According to r2SCAN+D3(BJ)-ATM, a 2D sheet of In<sub>2</sub>BiSb<sub>3</sub>Te<sub>9</sub> (space group Cm) (2L) has an EA of 4.81 eV.